Simulation summary

compound; symmetry; case; experiment; theory; remark; result
B2 KBr; -; -; -; WC; doubtful: it includes the strain energy of another functional's geometry; energy relative to the rocksalt structure 38.34 meV/atom
Rb4LiF5; R-3m; -; -; SevenNet-0 (machine-learned potential); -; "elastic constant C11 -5.91 GPa; elastic constant C12 58.13 GPa; elastic constant C13 18.67 GPa; elastic constant C33 45.69 GPa; elastic constant C44 12.82 GPa"
Ni3AgCu2In2; Pmm2, #25; -; -; revPBE; -; formation energy 0.1 eV per atom
Ge3Si3N8; C2; -; -; PET-OMat-S+D3(BJ) (machine-learned potential); -; volume 10 Å³ per atom
SiTi; I-4m2, #119; -; SiTi (orthorhombic, Pnma): formation enthalpy -39.2 kcal/mol; LAK; -; formation energy -0.2 eV per atom
MgZn2O3; Cm; +2.4% biaxial strain in the (100) plane; -; r²SCAN; -; volume 12 Å³ per atom
Mo2ReS3Se3; -; two-dimensional crystal, +1% biaxial strain in its plane; -; MACE-MPA-0 (machine-learned potential); -; "energy relative to the unstrained cell 3.364 meV/atom; mean in-plane stress, positive in tension 1.699 N/m"
AlB2-type YB2; P6/mmm, #191; -1% biaxial strain in the (0001) plane; -; PET-MAD-S 1.6 (machine-learned potential); without LO-TO splitting; highest zone-center phonon 600 cm⁻¹